DFT results

GGA-PBEsol gives rhombohedral La2NiO6V (R-3) (remark: not the ground state) a cell volume per atom of 11.5 Å^3/atom.
GGA-PBEsol gives hexagonal AgErIn (P-62m) a cell volume per atom of 23.1 Å^3/atom.
HSE06+D3(BJ) gives C11H17NO3 (P1) (+0.75% uniaxial strain along [001]) (remark: doubtful) a hole effective mass mh* harmonically averaged over directions of 5.923 mₑ.
r²SCAN gives orthorhombic Pb2S3Sn2Te (Pmm2) (-3.6% uniaxial strain along [100]) a cell volume per atom of 27.9 Å^3/atom.